Calculated properties

cubic VTc (Pm-3m, cubic)
functional: DFT-PBEsol
ρ: 9.26 g/cm3
electronic DOS g(EF): 0.35 per eV per atom

monoclinic Zn4CoFe2GaSn4N12 (C2, monoclinic)
functional: DFT-r2SCAN
ρ: 6.23 g/cm3
decomposition energy (negative if stable): 86 meV atom⁻¹
E_coh per atom: 3.93 eV per atom

monoclinic SrThV2O8 (P2_1/c, monoclinic)
functional: r2SCAN+U
ρ: 5.54 g/cm3
decomposition energy (negative if stable): 12 meV atom⁻¹

MgSb2 (Pna21)
functional: r2SCAN+rVV10
ρ: 4.16 g/cm3
E_coh per atom: 2.65 eV per atom